Calculated properties

MgCdO4H4 [#164]
functional: r²SCAN+rVV10
effective mass of electrons: 0.42 m₀